gas-phase conversion of SnCl4 to SnCl3I via protonolysis by HI with release of HCl by transition-state theory with Eckart tunneling on PBE0-D3(BJ)//ωB97X-D3(BJ) (remark: the same calculation in ωB97M-V missed its lab check on rates) -> log₁₀ of the second-order rate constant (cm³ molecule⁻¹ s⁻¹) in the infinite-pressure limit at 100 °C -20.8, log₁₀ of the second-order rate constant (cm³ molecule⁻¹ s⁻¹) in the infinite-pressure limit at 200 °C -19.1, log₁₀ of the second-order rate constant (cm³ molecule⁻¹ s⁻¹) in the infinite-pressure limit at 300 °C -17.9, log₁₀ of the second-order rate constant (cm³ molecule⁻¹ s⁻¹) in the infinite-pressure limit at 400 °C -17.1
vacuum-separated HfO2 (010) slab containing 6 cation layers and constructed from the monoclinic structure (space group P21/c), with 2 × (O replaced by 2 F) on each face per 26 Å² cell by r2SCAN+rVV10 (remark: the same calculation in HSE06 missed its lab check; the k-mesh can miss a band edge) -> IE from the bulk valence band edge (two-face mean) 9.09 eV
amorphous InGaZnO4 generated with a cooling rate of 3 K/ps, In atom (bonded to 5 O; to 6 O without the defect; 2.48 Å from the defect) at an O vacancy (charge +2; the missing O was bonded to 2 In and 1 Ga; nearest metals In at 2.5 Å, In at 2.6 Å, Ga at 2.6 Å, Ga at 3.2 Å and Zn at 3.2 Å) by r²SCAN (remark: such values missed their lab check, which had only other elements; a learned potential made the glass) -> C_Q(¹¹⁵In) -254 MHz, EFG tensor asymmetry 0.40
α-calcium fluoride, migration of the H interstitial, path: the lowest for long-range travel, charge -1 by GGA-PBEsol (remark: not checked against measurements) -> migration barrier Em 0.57 eV
4H-SiC (P63mc) with Ga on 1.56% of the Si sites (7.6×10²⁰ cm⁻³), periodic array of neutral dopants, site beside 4 C (hexagonal), at the undoped r2SCAN lattice, site symmetry 3m, no spin-orbit coupling by LAK on r2SCAN geometries (remark: not checked against measurements; another form is close in energy, and other methods may prefer it) -> energy of the lowest VBM-derived level in the doped crystal relative to the undoped VBM -0.306 eV, spectral weight w of the lowest-lying state split from the VB edge 15 %, doping-induced shift of the second-lowest sublevel of the split valence band edge 0.106 eV, share of the valence-band-edge spectral weight in the second-lowest split level 83 %
diamond cubic silicon (space group Fd-3m, no. 227), substitutional Mn atom, charge -2, spin 5/2, about Td symmetry by PBEsol on HSE06 geometries -> net unpaired spin on all manganese atoms combined 3.79 electrons, net unpaired spin on all silicon atoms combined 1.21 electrons
gas-phase reaction GaMe2(iBu) → GaHMe2 + Me2C=CH2 by transition-state theory on r2SCAN-D4//PBE0-D3(BJ) (remark: not checked against measurements) -> common logarithm of the unimolecular rate coefficient in the high-pressure limit (s⁻¹), 200 °C -0.2, common logarithm of the unimolecular rate coefficient in the high-pressure limit (s⁻¹), 300 °C 2.1, common logarithm of the unimolecular rate coefficient in the high-pressure limit (s⁻¹), 400 °C 3.7
Sc+Ta co-substituted ZrO2 with the tetragonal P42/nmc structure (cation-site fractions: 12.5% Sc, 12.5% Ta), stress-free, one quasi-random Zr24Sc4Ta4O64 cell by r2SCAN+rVV10 -> effective coordination number (ECN) of O 3.1, mean bond length around O 2.121 Å
beta-silicon nitride, P atom occupying a Si lattice site, net spin 1 μB at charge -2 and 0 μB at charge -3 by HSE (remark: it has rearranged away from the named sites; one charge is never the lowest (negative U)) -> total mass-weighted distortion ΔQ (-2/-3) 2.18 amu^½ Å, maximum atomic displacement between charge states -2 and -3 0.27 Å
amorphous indium gallium zinc oxide with an atomic ratio of In:Ga:Zn = 2:1:2, Ga atom (bonded to 4 O; 2.49 Å from the defect) at interstitial H (charge -1; as H on metal; nearest metals Zn at 1.6 Å, In at 2.1 Å, Zn at 2.5 Å, Ga at 2.5 Å and Zn at 3.2 Å) by r²SCAN (remark: not checked against measurements; a learned potential made the glass; usually not the lowest form at this charge; includes a lasting rearrangement of the glass; without the cell's charged background, about 0.2 eV higher per unit of positive charge; with the core hole its sign may differ) -> Ga 1s XPS binding energy shift (initial-state approximation) referenced to the mean of all Ga sites in the defect-free film 0.33 eV, initial-state Ga 1s core-level shift (CLS) from the same atom's binding energy in the pristine structure 0.12 eV
low-quartz SiO2 (0001) surface covered with geminal silanols at 9.7 OH groups per nm², etch step (*O)2SiF2 + SF4(g) → (*O)SiF3 + *OSF3 (SF4 breaking the Si-O back bond), 1.44 nm² cell by rev-vdW-DF2//r2SCAN+rVV10 (remark: not checked against measurements) -> adsorption energy E_ads before reaction (negative = exothermic) -0.53 eV, ΔE_rxn from isolated reactants to product 1.56 eV, reaction energy at the most favourable site found (product relative to separated reactants) 1.37 eV
adsorbate reaction H2* + Cl* ⟶ HCl* + H* on the (0001) surface of ruthenium by r2SCAN+rVV10//rev-vdW-DF2 (remark: the same calculation in rev-vdW-DF2 missed its lab check; probably too high; only an estimate, as no saddle converged) -> reaction barrier referenced to the separately adsorbed reactants 1.67 eV
the gas-phase dissociative ionization e⁻ + PFBr → PBr⁺ + F + 2 e⁻ by B2GP-PLYP-D3(BJ)//ωB97X-D3(BJ) (remark: not checked against measurements) -> thermochemical threshold at 0 K 13.66 eV
hydrogen-covered Si0.75Ge0.25 (001) surface with 2×1 periodicity, apart from the reaction site, reaction SiH2Cl2(g) → SiH2Cl* + Cl* (dissociative adsorption) at the two atoms of one dimer (bare Si and bare Si), 2.41 nm² cell by r2SCAN+rVV10 (remark: this method missed its lab check on barriers; one random arrangement of the alloy) -> Ea from the adsorbed state 0.05 eV, transition state energy with respect to the isolated reactants -0.32 eV, activation energy for the back reaction 2.07 eV, overall energy barrier (largest rise from any state to a later one) 0.05 eV
gas-phase dissociative electron attachment e⁻ + Zr(SMe)4 → Zr(SMe)3⁻ + SMe by ωB97M-V//ωB97X-D3(BJ) (remark: not checked against measurements) -> thermochemical threshold at 0 K 2.64 eV
pair of neutral Kr and Lu atoms in vacuum, lowest electronic state found, relative to the separate atoms by scalar-relativistic r2SCAN (remark: not checked against measurements) -> pair potential V(r) at r = 2.4 Å 1.382 eV, pair potential V(r) at r = 2.6 Å 0.745 eV, pair potential V(r) at r = 2.8 Å 0.410 eV, pair potential V(r) at r = 3 Å 0.230 eV, pair potential V(r) at r = 3.25 Å 0.111 eV, pair potential V(r) at r = 3.5 Å 0.049 eV
free-standing α-Al2O3 in the corundum structure (R-3c, (01-12) slab, thickness = 8 cation layers), indexed on a 4.8 × 4.8 × 13.0 Å cell, with 2 H2O taken up on each face per 24 Å² cell by PBEsol on r2SCAN+rVV10 geometries (remark: not checked against measurements) -> total energy referenced to the bulk alpha phase (corundum structure, R-3c) and isolated H2O molecules (T = 0 K) -83.6 meV per cation
m-phase ZrO2 (P21/c) containing scandium at 6.25% and tantalum at 6.25% of all cations, stress-free, one quasi-random Zr28Sc2Ta2O64 cell by LDA (remark: not checked against measurements) -> pseudocubic short-axis length 5.069 Å, intermediate pseudocubic lattice parameter 5.165 Å, max(apc, bpc, cpc) 5.226 Å
IrF6(ads) → IrF5(ads) + F(ads) on Ir(111) at a Si precoverage of 7.8 nm⁻², 1.03 nm² cell by rev-vdW-DF2 (remark: this method missed its lab check on clean surfaces' barriers; the surface itself rearranges; it binds differently on the clean surface; further bonds break past the saddle) -> coverage-induced shift of the transition-state energy from its clean-surface value, both relative to the gas phase -2.32 eV
CH2NH2(ads) on Ni(111) by optB88-vdW//rev-vdW-DF2 (remark: the same calculation in rev-vdW-DF2 missed its lab check) -> formation energy E_f with respect to gaseous CH4, NH3 and H2 0.50 eV
an O vacancy in amorphous In-Ga-Zn oxide (In:Ga:Zn = 10:1:1), 177-atom sample no. 3 by DD-PBE0 + transition-state theory with r2SCAN prefactors (remark: a learned potential made the glass; not checked against measurements; corrected for the glass's own relaxation) -> log10 D (cm²/s) at 100 °C, q = +2 -19.9, log10 D (cm²/s) at 200 °C, q = +2 -15.7, log10 D (cm²/s) at 300 °C, q = +2 -13.1, log10 D (cm²/s) at 400 °C, q = +2 -11.4
reaction TaOI2⁺(g) → TaI2(g) + O⁺(g) by ωB97M-V//ωB97X-D3(BJ) (remark: not checked against measurements; a ground state's spin is unsure) -> energy change on dissociation at 0 K 13.56 eV
vacancy-compensated antipolar Pbca-HfO2 (6.25 cation% Al, 6.25 cation% Y, 3.12% of O sites vacant), stress-free, one quasi-random Hf28Al2Y2O62 cell by r2SCAN+rVV10 -> volume per cation 32.90 Å3
B4 zinc oxide, vacancy on the Zn sublattice complexed with a vacancy on the O sublattice, charge +1, spin 1/2, about C1 symmetry by HSE -> net unpaired spin on all oxygen atoms combined 0.98 electrons, net unpaired spin on all zinc atoms combined 0.02 electrons
monoclinic P21/c Hf0.5Zr0.5O2 with 6.25% cation-site La doping and 1.56% of O sites vacant for charge compensation, clamped to the polar phase's (111) plane at +3% biaxial strain, in its own lowest orientation, one quasi-random Hf15Zr15La2O63 cell by HSE06 on r2SCAN+rVV10 geometries (remark: not checked against measurements) -> energy referenced to the polar Pca21 film -32.5 meV per formula unit
dipolar dissociation (DD) channel e⁻ + SiF2Br → F⁻ + [SiFBr]⁺ + e⁻ (gas phase) by PBE0-D3(BJ)//ωB97X-D3(BJ) (remark: not checked against measurements) -> thermochemical threshold at 0 K 11.10 eV
the aqueous cleavage of the Si-N bond of Si(NH2)2F-NHSiH3 (a cluster model of silicon nitride) by F⁻, 3 further explicit waters, etchant at 1 mol/L, associative path by PBE0-D3(BJ)/SMD//B3LYP-D4 (remark: this method missed its lab check) -> free energy of adduct intermediate IM3 with respect to the isolated reactants at 25 °C 36.0 kJ/mol, ΔG_TS4 relative to the sum of the isolated reactants (H transfer, T = 25 °C) 50.2 kJ/mol, Gibbs free energy of the fourth intermediate (adduct) relative to the separated reactants at 25 °C 52.9 kJ/mol, relative Gibbs energy of transition state 5 (Si–N scission, 25 °C, separated reactants = 0) 69.6 kJ/mol, relative Gibbs energy of the post-reaction complex (25 °C, separated reactants as zero) -6.6 kJ/mol
gas-phase reaction Ga(guan)3 → Ga(guan)2 + guan, guan: N,N'-diisopropyl-2-dimethylamidoguanidinato by ωB97M-V//PBE0-D3(BJ) (remark: not checked against measurements) -> reaction enthalpy for bond cleavage at 298 K 344.7 kJ/mol, Gibbs energy change on reaction at 298 K and 1 bar 268 kJ/mol, Gibbs energy change on reaction at 500 K and 1 bar 216 kJ/mol, Gibbs energy change on reaction at 700 K and 1 bar 166 kJ/mol
tetragonal yttrium tetraboride (space group P4/mbm, no. 127), r2SCAN structure by LAK + Boltzmann transport with a constant mean free path (remark: not checked against measurements) -> three-axis average of the transverse orbital MR at a field-mean free path product of 100 T nm 3.8 %, three-axis average of the transverse orbital MR at a field-mean free path product of 1000 T nm 110 %, ordinary (orbital) longitudinal magnetoresistance averaged over three axes at a field–mean-free-path product of 100 T nm 1.7 %, ordinary (orbital) longitudinal magnetoresistance averaged over three axes at a field–mean-free-path product of 1000 T nm 24 %
H adsorbed on clean RuAl(110), coverage 23.9 nm⁻², 1.00 nm² cell by r2SCAN+rVV10 (remark: r2SCAN+rVV10's magnetism here may be an artefact) -> pre-modification mean Bader charge of surface Ru that becomes bonded to 4 added H -1.83 e, avg. Bader partial charge, surface Ru carrying 4 added H, after modification -1.14 e, mean Ru–Al back-bond length before modification, for back bonds that stay intact, surface Ru bonded to 4 of the added H 2.577 Å, mean bond distance from surface Ru carrying 4 added H to its back-bonded Al neighbours, intact bonds, after modification 2.636 Å
monoclinic (P21/c) ZrO2 where Gd and Ga occupy 3.12% and 3.12% of the cation sites and compensating vacancies occupy 1.56% of the O sites, stress-free, one quasi-random Zr30GdGaO63 cell by HSE (remark: not checked against measurements) -> mean optical dielectric constant 4.44
wz-AlN with Ge and compensating vacancies on 6.25% and 2.08% of the cation lattice sites, respectively, stress-free, one quasi-random Al44Ge3N48 cell by r²SCAN -> clamped static relative permittivity perpendicular to the c axis 7.95, static dielectric tensor component ε33 at fixed strain 9.95